First-principles data

MnTiF6 [R-3] | r2SCAN | maximum spin magnetic moment on a single atom: 4.392 μ_B
NiRhF6 [R-3] | PBEsol+SOC (remark: doubtful: the moment doesn't fit the electron count, so bands are partly filled on this k-mesh) | maximum spin magnetic moment on a single atom: 1.686 μ_B | maximum absolute local orbital moment: 0.137 μ_B
NpSeO5 [P21/m], sheet, 1 layer | rVV10+U | maximum spin magnetic moment on a single atom: 0.788 μ_B
Cs2MoOF5, slab cut parallel to the (100) plane, ~10 Å thick ({110} of the parent cubic lattice), outermost F replaced by Br | r2SCAN | maximum spin magnetic moment on a single atom: 0.533 μ_B
UMoB4 [Cmmm] | LDA (remark: doubtful) | maximum spin magnetic moment on a single atom: 0.000 μ_B
RuTlF6 [R-3m], (11-20) surface, 3.8 Å film | PBEsol | maximum spin magnetic moment on a single atom: 2.076 μ_B
(1 1 0)-oriented K2PuCl6 surface [C2/m], slab thickness = 11.7 Å | BEEF-vdW | maximum spin magnetic moment on a single atom: 4.330 μ_B
(1 0 0)-oriented Ca2CuF8 surface [C2/m], slab thickness = 8.9 Å | r2SCAN+SOC | maximum spin magnetic moment on a single atom: 0.581 μ_B | maximum absolute local orbital moment: 0.024 μ_B